Calculated properties

the gas-phase dissociative electron attachment e⁻ + Ta(NtBu)(NEt2) → Ta(NtBu) + NEt2⁻ | PBE0-D3(BJ)//ωB97X-D3(BJ) (remark: not checked against measurements) | thermodynamic threshold (T = 0 K) 3.11 eV